First-principles data

When P₃Sc₄Se (space group Cmmm) is calculated with r2SCAN+rVV10, the theoretical electronic band gap is 0.00 eV.
When AgC₂LaO₆ (space group Pmc2₁) is calculated with PBE0, the theoretical electronic band gap is 5.02 eV.